Crystal & Space group & System & Theory & Wavenumber of the lowest-lying optical phonon at the Brillouin zone centre (negative if imaginary) [cm-1] \\
\hline
SrAu2InSn & Imm2 & - & DFT-HSE06 & 21.53 \\
SrMg$_2$H$_6$ & P-31m, trigonal & -0.75% biaxial strain in the (11-20) plane & PET-MAD-S 1.6 (machine-learned potential) & 80.56 \\
chalcopyrite zinc tin diarsenide & - & +1% biaxial strain in the (001) plane, other dimensions held & DFT-PBEsol & 61.22 \\
AgIn2AsTe2 & I-4m2 & - & DFT-r2SCAN & 29.47 \\